formula, space group, theory, calculated band gap Eg [eV], lab value
cubic HfO₂, "Fm3̄m, no. 225", DFT-HSE06, 5.4, HfO2 (phase not stated): band gap 5.8 eV
Zr₁₂O₁₃, "C2, no. 5", DFT-HSE06, 0.3, -
MgBe₂N₂, "P3̄m1, no. 164", DFT-HSE06, 5.4, -
BiMg₂InO₆, "R3, no. 146", DFT-HSE06, 2.6, -
Cs₃LiGe₉, "P4, no. 75", DFT-r2SCAN, 1.5, -
Hf₂OsZn, "Fm3̄m, no. 225", DFT-r2SCAN, 0.0, -
PbHfO₄, "I4₁/a, no. 88", DD-r2SCANH with spin-orbit coupling, 3.2, -
NH4NaLi2Lu3Be2F17, P31c, DFT-HSE06, 8.9, -
CaCo₂O₄, "P2₁/m, no. 11", DFT-HSE06, 4.1, -